DFT results

HSE06 hybrid DFT gives an O interstitial neighboring an O substitutional on C in 4H-silicon carbide (lowest-energy structure taken separately for each charge) (remark: its two charges lie on unlike sites or axes; not checked against measurements) a CTL (+2/0) referenced to the valence band edge, cell volume changed hydrostatically by -1.5% of 0.453 eV, a CTL (+2/0) referenced to the valence band edge, cell volume changed hydrostatically by +1.5% of 0.430 eV, an ε(+2/0) − E_VBM at -2% biaxial (001) strain of 0.190 eV, an ε(+2/0) − E_VBM at +2% biaxial (001) strain of 0.519 eV, an ε(+2/0) − E_VBM for the lowest-energy orientation under [100] uniaxial stress at -1% strain of 0.394 eV and an ε(+2/0) − E_VBM for the lowest-energy orientation under [100] uniaxial stress at +1% strain of 0.466 eV.
HSE06 hybrid DFT predicts that Al on Hf's site next to interstitial Li in monoclinic HfO2 (P21/c) (in its lowest form at each charge) (remark: the supercell may bias an open shell's anisotropy; not checked against measurements) has a CTL (+1/0) referenced to the valence band edge, cell volume changed hydrostatically by -1.5% of 0.616 eV, a CTL (+1/0) referenced to the valence band edge, cell volume changed hydrostatically by +1.5% of 0.687 eV, an ε(+1/0) − E_VBM at -2% biaxial (001) strain of 0.638 eV, an ε(+1/0) − E_VBM at +2% biaxial (001) strain of 0.711 eV, a CTL (+1/0) referenced to the valence band edge at -1% strain, uniaxial loading along [100] of 0.673 eV and a CTL (+1/0) referenced to the valence band edge at +1% strain, uniaxial loading along [100] of 0.615 eV.
HSE06 hybrid DFT predicts that a F substitutional on O neighboring a B substitutional on Mg in B1 magnesium oxide (lowest-energy structure taken separately for each charge) (remark: the supercell may bias an open shell's anisotropy; not checked against measurements) has a CTL (+2/+1) referenced to the valence band edge, cell volume changed hydrostatically by -1.5% of 5.164 eV, a CTL (+2/+1) referenced to the valence band edge, cell volume changed hydrostatically by +1.5% of 5.237 eV, a (+2/+1) transition level above the valence band maximum under -2% biaxial (001) in-plane strain, for the lowest-energy orientation of 5.093 eV, a (+2/+1) transition level above the valence band maximum under +2% biaxial (001) in-plane strain, for the lowest-energy orientation of 5.240 eV, an ε(+2/+1) − E_VBM for the lowest-energy orientation under [110] uniaxial stress at -1% strain of 5.143 eV and an ε(+2/+1) − E_VBM for the lowest-energy orientation under [110] uniaxial stress at +1% strain of 5.158 eV.
HSE06 hybrid DFT gives interstitial Zr in m-zirconia (lowest-energy structure taken separately for each charge) (remark: the supercell may bias an open shell's anisotropy; not checked against measurements) a CTL (+3/+2) referenced to the valence band edge, cell volume changed hydrostatically by -1.5% of 3.601 eV, a CTL (+3/+2) referenced to the valence band edge, cell volume changed hydrostatically by +1.5% of 3.730 eV, an ε(+3/+2) − E_VBM at -2% biaxial (001) strain of 3.641 eV, an ε(+3/+2) − E_VBM at +2% biaxial (001) strain of 3.756 eV, a CTL (+3/+2) referenced to the valence band edge at -1% strain, uniaxial loading along [100] of 3.636 eV and a CTL (+3/+2) referenced to the valence band edge at +1% strain, uniaxial loading along [100] of 3.670 eV.
HSE06 hybrid DFT gives a Cr substitutional on Al in alpha-alumina (lowest-energy structure taken separately for each charge) (remark: the supercell may bias an open shell's anisotropy; not checked against measurements) a CTL (+1/0) referenced to the valence band edge, cell volume changed hydrostatically by -1.5% of 1.533 eV, a CTL (+1/0) referenced to the valence band edge, cell volume changed hydrostatically by +1.5% of 1.474 eV, an ε(+1/0) − E_VBM at -2% biaxial (001) strain of 1.514 eV, an ε(+1/0) − E_VBM at +2% biaxial (001) strain of 1.276 eV, an ε(+1/0) − E_VBM for the lowest-energy orientation under [100] uniaxial stress at -1% strain of 1.508 eV and an ε(+1/0) − E_VBM for the lowest-energy orientation under [100] uniaxial stress at +1% strain of 1.471 eV.
HSE06 hybrid DFT predicts that a Bi substitutional on Zn in wurtzite zinc oxide (P6_3mc, #186) (lowest-energy structure taken separately for each charge) (remark: not checked against measurements) has a CTL (+2/+1) referenced to the valence band edge, cell volume changed hydrostatically by -1.5% of 0.349 eV, a CTL (+2/+1) referenced to the valence band edge, cell volume changed hydrostatically by +1.5% of 0.413 eV, an ε(+2/+1) − E_VBM at -2% biaxial (001) strain of 0.264 eV, an ε(+2/+1) − E_VBM at +2% biaxial (001) strain of 0.491 eV, a CTL (+2/+1) referenced to the valence band edge at -1% strain, uniaxial loading along [100] of 0.347 eV and a CTL (+2/+1) referenced to the valence band edge at +1% strain, uniaxial loading along [100] of 0.380 eV.
HSE06 hybrid DFT predicts that a C substitutional on O neighboring a B substitutional on Si in α-quartz silica (P3_221, #154) (lowest-energy structure taken separately for each charge) (remark: the supercell may bias an open shell's anisotropy; its two charges lie on unlike sites or axes; not checked against measurements) has a CTL (0/-1) referenced to the valence band edge, cell volume changed hydrostatically by -1.5% of 5.228 eV, a CTL (0/-1) referenced to the valence band edge, cell volume changed hydrostatically by +1.5% of 5.117 eV, an ε(0/-1) − E_VBM at -2% biaxial (001) strain of 5.484 eV, an ε(0/-1) − E_VBM at +2% biaxial (001) strain of 4.763 eV, an ε(0/-1) − E_VBM for the lowest-energy orientation under [100] uniaxial stress at -1% strain of 5.314 eV and an ε(0/-1) − E_VBM for the lowest-energy orientation under [100] uniaxial stress at +1% strain of 5.110 eV.
HSE06 hybrid DFT gives a Ti substitutional on Si in β-silicon nitride (lowest-energy structure taken separately for each charge) (remark: the supercell may bias an open shell's anisotropy; not checked against measurements) a CTL (0/-1) referenced to the valence band edge, cell volume changed hydrostatically by -1.5% of 3.664 eV, a CTL (0/-1) referenced to the valence band edge, cell volume changed hydrostatically by +1.5% of 3.529 eV, an ε(0/-1) − E_VBM at -2% biaxial (001) strain of 3.656 eV, an ε(0/-1) − E_VBM at +2% biaxial (001) strain of 3.508 eV, an ε(0/-1) − E_VBM for the lowest-energy orientation under [100] uniaxial stress at -1% strain of 3.598 eV and an ε(0/-1) − E_VBM for the lowest-energy orientation under [100] uniaxial stress at +1% strain of 3.571 eV.